* C4HfNbTa2 [Pmm2]: r2SCAN-L mean density of states in a window of roughly ±0.2 eV centred on EF 0.325 states/eV per atom